{"compound": "Zn4Si3GeN8", "space_group": "P1", "method": "PBEsol", "remark": "doubtful", "direction-averaged hole mass m_h (harmonic mean) [m0]": 1.642}
{"compound": "In2ScGaO6", "space_group": "R3", "method": "PBE", "remark": "doubtful", "direction-averaged hole mass m_h (harmonic mean) [m0]": 1.950}
{"compound": "In4Al3GaP6As2", "space_group": "Pm", "method": "PBE", "direction-averaged hole mass m_h (harmonic mean) [m0]": 0.160, "alloy formation enthalpy from the R3m parent compounds In2Ga2P3As and In2Al2P3As [meV atom⁻¹]": 0.404}
{"compound": "MoTe4Br", "space_group": "P-1", "system": "2D slab, 1L", "method": "LDA", "direction-averaged hole mass m_h (harmonic mean) [m0]": 0.630}
{"compound": "MgSnPbBr6", "space_group": "P312", "method": "PBEsol", "direction-averaged hole mass m_h (harmonic mean) [m0]": 0.526, "G_H [GPa]": 11.01, "E_VRH [GPa]": 29.68, "maximum zone-centre vibrational frequency of the computational cell [cm⁻¹]": 201.5, "alloy formation enthalpy from the P-31m parent compounds MgSn2Br6 and MgPb2Br6 [meV atom⁻¹]": 0.027, "VRH Poisson's ratio": 0.348}
{"compound": "InGaAlP3", "space_group": "P3m1", "method": "WC", "direction-averaged hole mass m_h (harmonic mean) [m0]": 0.216}
{"compound": "Ni2Cl3Br", "space_group": "C2/m", "system": "sheet, 2 layers", "method": "LDA", "direction-averaged hole mass m_h (harmonic mean) [m0]": 0.849, "largest single-site spin moment (m_max) [μ_B]": 1.376}
{"compound": "3R-MoS2", "system": "2D slab, 2-layer", "method": "LDA", "direction-averaged hole mass m_h (harmonic mean) [m0]": 0.978}
{"compound": "Sb3GaSeS3Te2", "space_group": "Cm", "system": "2D slab, 1L", "method": "r2SCAN+D3(BJ)", "direction-averaged hole mass m_h (harmonic mean) [m0]": 0.746}
{"compound": "GaIn2P2As", "space_group": "Cm", "method": "LAK", "direction-averaged hole mass m_h (harmonic mean) [m0]": 0.200}
{"compound": "CsNaK2Cl4", "space_group": "Amm2", "method": "r2SCAN", "remark": "doubtful", "direction-averaged hole mass m_h (harmonic mean) [m0]": 3.024}
{"compound": "ScGe2SbS5", "space_group": "P3m1", "method": "MS2", "direction-averaged hole mass m_h (harmonic mean) [m0]": 0.947}
{"compound": "BiSbS2Br2", "space_group": "Pmn21", "method": "PBE+D3(BJ)", "direction-averaged hole mass m_h (harmonic mean) [m0]": 0.886, "alloy formation enthalpy from the Pnma parent compounds SbSBr and BiSBr [meV atom⁻¹]": -1.342}
{"compound": "ordered Sn0.5Ge0.5S2", "space_group": "P2/m", "method": "PBE+D3(BJ)", "remark": "doubtful", "direction-averaged hole mass m_h (harmonic mean) [m0]": 1.017}
{"compound": "ordered In0.5Ga0.5Se", "space_group": "Cm", "system": "2D slab, 2-layer", "method": "GLLB-SC", "direction-averaged hole mass m_h (harmonic mean) [m0]": 3.045}
{"compound": "Ga4AlIn3N8", "space_group": "R-3m", "method": "PBE", "remark": "doubtful", "direction-averaged hole mass m_h (harmonic mean) [m0]": 0.476}
{"compound": "ordered Hf0.25Zr0.75Se2", "space_group": "P-3m1", "system": "2D slab, 3-layer", "method": "rev-vdW-DF2", "remark": "doubtful: the gap is so narrow that the bands may be inverted", "direction-averaged hole mass m_h (harmonic mean) [m0]": 0.177}
{"compound": "NaO3Br", "space_group": "P213", "method": "PBEsol", "direction-averaged hole mass m_h (harmonic mean) [m0]": 3.566}
{"compound": "Hf4As2O4BrCl", "space_group": "P1", "method": "PBE", "direction-averaged hole mass m_h (harmonic mean) [m0]": 0.627, "alloy formation enthalpy from the P21 parent compounds Hf2AsO2Cl and Hf2AsO2Br [meV atom⁻¹]": 1.063}
{"compound": "Al5GaN6", "space_group": "P31m", "method": "LDA", "direction-averaged hole mass m_h (harmonic mean) [m0]": 0.694}
{"compound": "InGaAlAs3", "space_group": "Imm2", "method": "PBEsol", "direction-averaged hole mass m_h (harmonic mean) [m0]": 0.087, "G_H [GPa]": 34.99, "E_VRH [GPa]": 89.24}
{"compound": "ordered In1.5Ga0.5O3", "space_group": "R3", "method": "PBE", "remark": "doubtful", "direction-averaged hole mass m_h (harmonic mean) [m0]": 1.680}
{"compound": "Hf2TiSnS8", "system": "2D slab", "method": "vdW-DF-C09", "direction-averaged hole mass m_h (harmonic mean) [m0]": 0.348}
{"compound": "Al6As5P", "space_group": "Cm", "method": "PBEsol+D3", "direction-averaged hole mass m_h (harmonic mean) [m0]": 0.239}
{"compound": "ZnHfO2F2", "space_group": "Cm", "method": "PBEsol", "remark": "doubtful", "direction-averaged hole mass m_h (harmonic mean) [m0]": 3.073}
{"compound": "MoTeSe", "space_group": "C2/m", "system": "2D slab, 1L", "method": "r2SCAN+D3(BJ)", "direction-averaged hole mass m_h (harmonic mean) [m0]": 0.638}
{"compound": "CdTeMoO6", "space_group": "P-421m", "method": "SCAN", "remark": "doubtful", "direction-averaged hole mass m_h (harmonic mean) [m0]": 2.212}
{"compound": "BiSb5Se2Te7", "space_group": "Cm", "method": "r2SCAN+rVV10", "remark": "doubtful: the gap is so narrow that the bands may be inverted", "direction-averaged hole mass m_h (harmonic mean) [m0]": 0.197}
{"compound": "Ga4P2SbAs", "space_group": "I-4", "method": "PBEsol", "direction-averaged hole mass m_h (harmonic mean) [m0]": 0.122, "G_H [GPa]": 43.96, "E_VRH [GPa]": 109.3, "maximum zone-centre vibrational frequency of the computational cell [cm⁻¹]": 356.7, "alloy formation enthalpy from the I-42d parent compounds Ga2PAs and Ga2PSb [meV atom⁻¹]": 11.63, "VRH Poisson's ratio": 0.243}
{"compound": "MgCo2S4", "space_group": "Fd-3m", "method": "SCAN", "remark": "doubtful", "direction-averaged hole mass m_h (harmonic mean) [m0]": 1.165}
{"compound": "MgCdZn8Se10", "space_group": "Pm", "method": "LDA", "direction-averaged hole mass m_h (harmonic mean) [m0]": 0.265}
{"compound": "Si3GeO8", "space_group": "C2", "method": "PBEsol", "direction-averaged hole mass m_h (harmonic mean) [m0]": 2.370, "alloy formation enthalpy from the P41212 parent compounds SiO2 and GeO2 [meV atom⁻¹]": 6.795}